Computed values

Calculations on a 2D sheet of In4S2Se3Te [Pm] (1-layer slab) with SG4 (remark: doubtful) yield an ionization potential of 5.54 eV.
With r²SCAN+rVV10, we obtain for a (010)-oriented surface of Lu2Si2O7 [P2_1/c] (film thickness 10.6 Å) an ionization potential of 7.02 eV.
With PBEsol+D3, we obtain for a sheet of MgBi2Te4 an ionization potential of 5.25 eV.
With LDA, we obtain for a (100)-oriented surface of Rb3AuSn4 [Pmmn] (film thickness 14.1 Å) an ionization potential of 2.92 eV.
With HSE12, we obtain for a (11-20)-oriented surface of BaVRuO6 [P312] (film thickness 10.2 Å) (remark: not the ground state) an ionization potential of 6.84 eV.
With vdW-DF3-opt1, we obtain for a (100)-oriented surface of β-SrHfS3 (film thickness 14.1 Å) an ionization potential of 6.22 eV.
Calculations on a (001) film of RhNbO4 (about 13 Å thick (on the ordered crystal's own axes)) with r2SCAN yield an ionization potential of 6.05 eV.
With HSE06, we obtain for a (010)-oriented surface of Cd5SSeTe3 [Cm] (film thickness 4.4 Å) an ionization potential of 6.10 eV.
With HISS, we obtain for the neutral Sb vacancy in a sheet of SbAsO3 (cell size N_atoms = 30) (remark: doubtful) an ionization potential of 7.67 eV.
Calculations on the (010) surface of FrAsH [C2/m] (5.7 Å film) with PBEsol yield an ionization potential of 1.73 eV.
With r²SCAN-L, we obtain for a (010)-oriented surface of Ca5As4P4 [C2/m] (film thickness 18.1 Å) an ionization potential of 3.65 eV.
With HISS, we obtain for a (001)-oriented slab of CsHg2GaSe4 (thickness t ≈ 9 Å (ordered-cell indices), Cu substitution at the outermost Hg sites) an ionization potential of 6.12 eV.
Calculations on the (010) surface of BaSrMgAs2 [Cmc21] (17.3 Å film) with HISS+SOC yield an ionization potential of 3.08 eV.
With r²SCAN+rVV10, we obtain for a (100)-oriented surface of TiVC [I-4m2] (film thickness 4.1 Å) an ionization potential of 3.72 eV.
Calculations on a (100)-oriented surface of SnGe4C [I-4m2] (d_slab = 3.8 Å, hydrogen termination) with HISS (remark: doubtful: this k-mesh is coarse for a metal) yield an ionization potential of 4.57 eV.
With rev-vdW-DF2, we obtain for a 2D sheet of PbSnTe2 [Amm2] (1-layer slab) (remark: doubtful) an ionization potential of 4.33 eV.
Calculations on a (100)-oriented surface of AcHO2 [P2_1/m] (film thickness 8.7 Å) with r²SCAN+D3(BJ)-ATM yield an ionization potential of 4.61 eV.
With r2SCAN, we obtain for a (11-20)-oriented surface of K3Cl2I [P-3m1] (film thickness 9.2 Å) an ionization potential of 5.50 eV.
With LDA, we obtain for a (010)-oriented surface of BaN6 [P2_1/m] (film thickness 4.3 Å) an ionization potential of 6.01 eV.
Calculations on a (100)-oriented surface of CuIn2AsSe2 [I-4m2] (film thickness 8.4 Å) with r2SCAN yield an ionization potential of 4.76 eV.
Calculations on a (11-20)-oriented surface of Sc6ReO12 [R-3] (film thickness 9.2 Å) with PBEsol yield an ionization potential of 2.59 eV.
Calculations on the (100) surface of Al2BAs3 [Imm2] (11.2 Å film) with r2SCAN yield an ionization potential of 5.40 eV.
With MS1, we obtain for a (010)-oriented surface of CsInBr3 [P-1] (film thickness 15.0 Å) an ionization potential of 5.92 eV.
With HSE06, we obtain for the (100) surface of InGa2P3 [C2/m] (11.9 Å film) an ionization potential of 5.04 eV.